When the gas-phase ligand exchange Cu(iPr-amd) + SiH2Cl2 → CuH + SiHCl2N(C(CH3)(NCH(CH3)2))(CH(CH3)2) (iPr-amd: N,N'-diisopropylacetamidinate) is calculated with ωB97X-D3(BJ), the length of the reacting Cu–N bond in the first reactant is 2.02 angstrom, the Mayer's bond order for the reacting copper-nitrogen bond in the first-listed reactant is 0.97, the first reactant's Hirshfeld charge on copper is 0.36 e, the length of the silicon–hydrogen bond that reacts in the second reactant is 1.47 angstrom, the Si-H Mayer BO (reacting bond, reactant 2) is 0.94 and the Hirshfeld charge on Si in the second reactant is 0.35 e.
When the gas-phase protolysis Cu(iPr-amd) + HN(CH3)2 → Cu(N(CH3)2) + HiPr-amd (HiPr-amd: N,N'-diisopropylacetamidine, iPr-amd: N,N'-diisopropylacetamidinate) is calculated with ωB97X-D3(BJ), the length of the reacting Cu–N bond in the first reactant is 2.02 angstrom, the Mayer's bond order for the reacting copper-nitrogen bond in the first-listed reactant is 0.97, the first reactant's Hirshfeld charge on copper is 0.36 e, the length of the hydrogen–nitrogen bond that reacts in the second reactant is 1.01 angstrom and the H-N Mayer BO (reacting bond, reactant 2) is 0.98.